DFT results

Hf3SiO8 (space group I-42m) by HSE -> computed bandgap energy 6.32 eV
CsAuPSe2S (space group C2/m) by HSE -> computed bandgap energy 2.07 eV
C10H6Br4Cl2CoN2 (space group P-4b2) by HSE -> computed bandgap energy 4.03 eV
CaZn2TeO6 (space group R3) by HSE -> computed bandgap energy 3.94 eV